Calculated properties

CdHg3ZnSe5 in Imm2 by DFT (r2SCAN) → ΔH_f -0.5 eV per atom
tetragonal Pb₄STe₂Se in I4/mmm, no. 139 by DFT-PBEsol → ΔH_f -0.4 eV per atom
tetragonal NaCuC₂ in P4/mmm, no. 123 by PBEsol+D3(BJ) (remark: doubtful: it includes the strain energy of another functional's geometry) → ΔH_f 0.5 eV per atom
orthorhombic Zr₂VGe₆ in C222, no. 21 by SG4 → ΔH_f -0.6 eV per atom
trigonal PbZnTe₂ in P3m1, no. 156 by PET-OMAD-S+D3(BJ) (machine-learned potential) → ΔH_f -0.1 eV per atom
Nb2Mo3WCr2N4 in I4mm by DFT (r2SCAN) (remark: doubtful) → ΔH_f -0.6 eV per atom
VPd2Cu in P4/mmm by DFT (r2SCAN) → ΔH_f -0.2 eV per atom
tetragonal Co₂CuAl₂ in I4/mmm, no. 139 by vdW-DF2 (remark: doubtful: it includes the strain energy of another functional's geometry) → ΔH_f -0.2 eV per atom
orthorhombic Ba₂Au₃Ge in Pmm2, no. 25 by vdW-DF3-opt1 (remark: doubtful: it includes the strain energy of another functional's geometry) → ΔH_f -0.7 eV per atom
hexagonal Y₂RhSi₃ in P6₃/mmc, no. 194 by hybrid DFT (HSE06) (remark: doubtful: it includes the strain energy of another functional's geometry) → ΔH_f -1.1 eV per atom
CuAgZnSiSe2Te2 in C2 by DFT (LDA) (remark: doubtful: it includes the strain energy of another functional's geometry) → ΔH_f -0.2 eV per atom
MgZr in P4/nmm by r2SCAN+SOC (remark: doubtful: it includes the strain energy of another functional's geometry) → ΔH_f 0.0 eV per atom